DFT results

DFT-r2SCAN run on D023 zirconium trialuminide, (116) face finished: E_surf = 1.7 J/m2
DFT-r2SCAN run on CaYCuSe3 [Cmcm], (010) surface finished: E_surf = 0.5 J/m2
DFT-r2SCAN run on Pd3Zn [I4/mmm], (213) face finished: E_surf = 1.5 J/m2
DFT-r2SCAN run on CaMgAl [Imma], (103) surface finished: E_surf = 0.8 J/m2